Compound, Case, Functional, Remark, Result
substitutional F at the O site in low-density amorphous InGaZnO4 (ρ = 4.75 g/cm³), "oxygen position formerly bound to gallium (1.82 Å) and indium (2.15, 2.16 Å), electron chemical potential at the CBM, atomic references ½F2 and ½O2", DFT (r2SCAN), a learned potential made the glass; not checked against measurements; one site in one model, E_f (q = +1) -0.66 eV
amorphous SiO2 surface bearing 4.1 OH groups per nm², "H2 adsorbed on a full inhibitor layer of hexamethyldisilazane (bound by SiMe3(NHSiMe3) + H* → SiC3H9* + SiC3H11N; 2.8 per nm²), surface cell area 1.45 nm², p = 10 Pa", transition-state theory on HSE06-D3(BJ)//r2SCAN+rVV10, r2SCAN+rVV10 missed its lab check on layers' densities and losses; one patch of a glass that a learned potential made; the slab has a lower form, "lg θ_eq for molecular adsorption at 250 °C, with no reactions considered -6.5"